Q: What does PET-MAD-S 1.6 (machine-learned potential) give for a neutral F interstitial in InGa3N4 (I-42m) (32-atom cell, from the pure elements)?
A: The formation enthalpy is 0.22 eV.

Q: What does HSE06 hybrid DFT give for a (100) slab of SrScSn (P4/nmm, No. 129) (9.5 Å film)?
A: The VBM depth below vacuum is 3.04 eV.

Task: estimate the HSE06 hybrid DFT result for a (10-10) slab of ScTiIr (P-62m, No. 189) (3.8 Å film) (remark: doubtful: it includes the strain energy of another functional's geometry).
Answer: γ_surf 2.03 J m-2

Task: estimate the HSE06 hybrid DFT result for a (11-20) slab of Ta2AlC (R3m, No. 160) (6.1 Å film).
Answer: calculated bandgap 0.00 eV
As measured, bulk Ta2AlC (211 MAX phase, P63/mmc) has a band gap of 0 eV (a metal, no gap).

Q: What does HSE06+D3(BJ) give for ordered Hf0.5Ti0.5PtSe4 (C2, No. 5)?
A: The calculated direct band gap is 1.225 eV.

Q: What does r2SCAN meta-GGA give for ordered Sc1.5In0.5HfN3 (Pm, No. 6)?
A: The a-axis lattice constant is 5.568 Å, the length of lattice vector b is 3.205 Å and the length of lattice vector c is 7.858 Å.

Task: estimate the DFT-LDA result for a (001) slab of FeSbTe (P2_1/c, No. 14) (5.9 Å film) (remark: doubtful: it includes the strain energy of another functional's geometry).
Answer: γ_surf 1.06 J m-2

Q: What does r2SCAN meta-GGA give for the N_O defect in K4IrO4 (C2/m, No. 12) (1 in 16)?
A: The calculated largest spacing between adjacent energy levels near the Fermi level is 0.826 eV and the calculated energy gap between occupied and unoccupied states is 0.826 eV.

Task: estimate the DFT (PBEsol) result for the (11-20) surface of Nb3VGa2C2 (P3m1) (7.7 Å film).
Answer: vacuum work function 3.66 eV

Task: estimate the HISS result for a (100) slab of Mn2Ga5 (P4/mbm, No. 127) (4.3 Å film) (remark: doubtful).
Answer: spin polarization near EF -3.35 %

Q: What does r²SCAN+D3(BJ) give for In2SeS4 (C2/m, No. 12) (remark: doubtful: the cell and its end members may not have kept one structure)?
A: The alloy formation enthalpy from the C2/m parent compounds In2Se5 and In2S5 is -63.14 meV/atom.

Q: What does r2SCAN meta-GGA give for the (11-20) surface of LiSrP (P-6m2) (6.4 Å film)?
A: The γ_surf is 0.99 J m-2.

Q: What does r2SCAN meta-GGA give for the neutral Vac_P defect (next to 1 Al and 3 Ga) in ordered Ga2.5Al0.5N2P (P3, No. 143) (36-atom cell)?
A: The mean outward displacement of first-shell atoms from the defect site is -0.159 Å and the maximum change in position of a host atom is 0.313 Å.

Q: What does DFT-LDA give for an ultrathin sheet of In3Se4 (remark: doubtful)?
A: The vacuum work function is 5.23 eV.

Q: What does DFT (PBEsol) give for the neutral Sc_Pd defect in Sc2Pd2Sn (R-3m, No. 166) (35-atom cell, from the pure elements)?
A: The formation enthalpy is 1.70 eV.

Task: estimate the DFT (PBEsol) result for the (010) surface of Ru3NiAl6 (Amm2) (8.6 Å film).
Answer: calculated bandgap 0.00 eV

Task: estimate the HSE06 hybrid DFT result for the Cu_Mn defect in TaMnB4 (P6/mmm, No. 191) (1 in 8).
Answer: N(E) within ~0.4 eV of EF 0.201 states/eV per atom, spin polarization near EF -1.06 %, net spin magnetic moment per cell 3.624 μB and largest local magnetic moment (spin contribution) 3.175 μB

Q: What does r2SCAN meta-GGA give for the Mg_Ti defect in CaTi2O4 (Cmcm, No. 63) (1 in 12)?
A: The N(E) within ~0.4 eV of EF is 0.363 states/eV per atom.

Q: What does r²SCAN+D3(BJ)+SOC give for the (10-10) surface of Y3PtAl3Ge2 (P-62m) (6.0 Å film)?
A: The N(E) within ~0.2 eV of EF is 0.292 states/eV per atom.

Q: What does r²SCAN+rVV10 give for a (010) slab of BaPbHgO2Br2 (Cm, No. 8) (10.3 Å film)?
A: The EA is 2.23 eV.

Task: estimate the HISS+SOC result for a (110) slab of SrPbSe2 (P4/mmm, No. 123) (15.4 Å film) (remark: doubtful: it includes the strain energy of another functional's geometry).
Answer: γ_surf 0.28 J m-2

Task: estimate the DFT (PBEsol) result for substitutional vanadium on the Co site in Heusler TiCo2Al (1 in 16).
Answer: energy of substitution 1.53 eV

Q: What does DFT (PBEsol) give for the Sb_Sn defect in ordered Fe3Sn0.5Si0.5 (P4/mmm, No. 123) (1 in 4)?
A: The energy of substitution is 0.00 eV.

Task: estimate the HSE06 hybrid DFT result for the neutral Vac_Al defect (site 1 of 2) in AlB2N3 (Pm, No. 6) (48-atom cell).
Answer: calculated energy gap between occupied and unoccupied states 1.916 eV, net spin magnetic moment per cell 3 μB and largest local magnetic moment (spin contribution) 0.593 μB